cubic ZrTaV<sub>4</sub> in No. 216 was studied in PBEsol (remark: doubtful), where its electron-phonon coupling parameter equals 1.374 and its electron mean free path λ (300 K) equals 0.892 nm.

Within r²SCAN, W3Cu in Immm is found to have an electron-phonon coupling parameter of 0.622 and an electron mean free path λ (300 K) of 4.380 nm.

TaV2Ge6 in C222 (on the lattice of TaNb2Ge6) was studied in r²SCAN, where its electron-phonon coupling parameter equals 0.807 and its electron mean free path λ (300 K) equals 2.619 nm.

orthorhombic WNbRuNi in No. 47 was studied in r²SCAN, where its electron-phonon coupling parameter equals 0.559 and its electron mean free path λ (300 K) equals 5.654 nm.